Crystal	Symmetry	System	Method	Remark	Result
the gas-phase reaction Sn(iPr)4 → Sn(iPr)3 + iPr	-	-	a collision-limit estimate on ωB97M(2)//PBE0-D3(BJ)	not checked against measurements	common logarithm of an upper bound on the high-pressure-limit rate constant in s⁻¹ at 200 °C -8.3; common logarithm of an upper bound on the high-pressure-limit rate constant in s⁻¹ at 300 °C -3.2; common logarithm of an upper bound on the high-pressure-limit rate constant in s⁻¹ at 400 °C 0.3
bare β-Ga2O3(010)	-	surface O atom (bonded to 4 Ga; 1.6 Å below the adsorbate-free surface's top heavy atom) beside reacted EtSH (split into C2H5S (on Ga) and H (on O)), coverage 0.73 per nm²	r2SCAN ΔSCF on r2SCAN+rVV10 geometries	its lab check passed, but had no case like this; the surface is metastable, as it has a lower form; other products may be lower	O 1s BE (vs. E$_{vac}$ of the adsorbate-free surface, one-point calibration to experiment) 536.83 eV; O 1s binding energy shift relative to the substrate peak 0.49 eV; initial-state part of BE(O 1s) − BE(substrate O 1s) 0.78 eV; final-state contribution to the O 1s core-level shift relative to the substrate peak -0.29 eV
beta-silicon nitride	P6$_3$/m	Mn$_{\mathrm{Si}}$ center, charge -1, spin 2, about Cs symmetry, nucleus: Mn with 4 N at 1.85 to 1.93 Å, part of the defect and with the most spin	PBEsol on HSE06 geometries	transition-metal guests' couplings missed their lab check; the orbital term is left out, and may be large	A$_{iso}$(⁵⁵Mn) -89.0 MHz; axial hyperfine constant b(⁵⁵Mn) (A∥ = A$_{iso}$ + 2b) -26.8 MHz
CH2C(O)CHCCHCH adsorbed on Rh(111)	-	-	RPBE//rev-vdW-DF2	the same calculation in rev-vdW-DF2 missed its lab check	formation energy relative to CH$_4$(g), H$_2$O(g) and H$_2$(g) 8.19 eV